We ran r2SCAN on a Ga atom (bonded to 4 O; 3.48 Å from the defect) at an O vacancy (charge 0; the missing O was bonded to 3 In and 1 Ga; nearest metals In at 1.7 Å, In at 2.2 Å, Ga at 2.2 Å, In at 2.3 Å and Ga at 3.5 Å) in amorphous InGaZnO4 (remark: such values missed their lab check; a learned potential made the glass; it may ionize in a larger cell) and found that its C_Q (e²qQ/h) of ⁷¹Ga is 23.4 MHz and its electric field gradient asymmetry parameter is 0.68.
We ran r2SCAN on a Ga atom (with a share of the trapped electrons; neighbours O at 1.86, 1.92 and 1.94 Å; nearest metal Ga at 2.41 Å; 2.48 Å from the defect) at interstitial H (charge -1; as a hydroxyl; nearest metals Ga at 2.5 Å, Ga at 2.6 Å, Ga at 2.6 Å, Ga at 2.7 Å and Ga at 3.0 Å) in amorphous Ga₂O₃ (remark: such values missed their lab check; a learned potential made the glass; metals trap two of the electrons, and in HSE06 such forms are almost never as stable as charge +1; the sign means little, as η is near 1) and found that its C_Q (e²qQ/h) of ⁷¹Ga is 29.1 MHz and its electric field gradient asymmetry parameter is 0.87.